## As2Ca2Cl2OTi2 [I4/mmm], +1.5% (001) biaxial strain
HSEsol results
magnetic moment: 0.2 μB/atom